DFT results

Task: estimate the PBEsol result for CoIr$_2$ in P$\bar{3}$m1.
Answer: unit-cell parameter a 2.664 Å, unit-cell edge length c 6.349 Å, crystal density 18.87 g/cm3, avg. NN distance r$_{NN}$ 2.559 Å and separation of the closest pair of atoms 2.559 Å